{"compound": "α-cristobalite SiO2(101) with 4.9 single silanols per nm²", "system": "O atom (in a molecule with no bond to the surface; bonded to H and C; donating an H bond to O) of intact adsorbed HCOOH, coverage 0.61 per nm²", "method": "PBEsol ΔSCF on r2SCAN+rVV10 geometries", "remark": "its lab check passed, but had no case like this", "E_B(O 1s) (adsorbate-free surface E_vac = 0, calibrated to one experimental line) [eV]": 539.90, "O 1s BE shift from the substrate signal [eV]": 1.96}
{"compound": "hydroxylated monoclinic HfO2(-111), with 2.3 terminal OH and 2.3 bridging OH per nm²", "system": "surface O atom (bonded to H and Hf, and to Si of the adsorbate; 0.1 Å above the adsorbate-free surface's top heavy atom) beside intact adsorbed SiF4, coverage 0.76 per nm²", "method": "PBEsol ΔSCF on r2SCAN+rVV10 geometries", "remark": "its lab check passed, but had no case like this", "E_B(O 1s) (adsorbate-free surface E_vac = 0, calibrated to one experimental line) [eV]": 537.77, "O 1s BE shift from the substrate signal [eV]": 2.42}
{"compound": "bare alpha-Al2O3 (0001)", "system": "surface O atom (bonded to 3 Al, and to Al of the adsorbate; level with the adsorbate-free surface's top heavy atom; one of 3 alike) beside reacted AlHMe2 (split into CH3Al (on O), H (on Al) and CH3 (on Al)), surface coverage 0.73 nm⁻²", "method": "HSE06 ΔSCF on r2SCAN+rVV10 geometries", "remark": "its lab check passed, but had no case like this; other products may be lower", "E_B(O 1s) (adsorbate-free surface E_vac = 0, calibrated to one experimental line) [eV]": 536.05, "O 1s BE shift from the substrate signal [eV]": 0.82}